[r2SCAN] Ni-Cu-Al compound Ni5Cu2Al (#55): states at the Fermi level = 0.67 per eV per atom
[r2SCAN] Nb-Ir-Al compound Nb6Ir7Al16 (#225): electrons per atom (filled shells, Nb 4d) = 4.2, band centre from the Fermi level (filled shells, Nb 4d) = -2.26 eV, electrons per atom (filled shells, Ir 5d) = 8.2, band centre from the Fermi level (filled shells, Ir 5d) = -3.68 eV, electrons per atom (filled shells, Al 3p) = 2.2, band centre from the Fermi level (filled shells, Al 3p) = -4.25 eV